We ran AM05 on Cr2CN (space group R-3m) (spins alternating (11-20) planes) (remark: doubtful: it includes the strain energy of another functional's geometry) and found that its total energy with respect to the ferromagnetically initialized calculation is 34.07 meV per Cr atom. When spinel Cr2CdS4 (space group Fd-3m) (ISPIN = 1) is calculated with LAK (remark: doubtful: it includes the strain energy of another functional's geometry), the total energy with respect to the ferromagnetically initialized calculation is 2591 meV per Cr atom.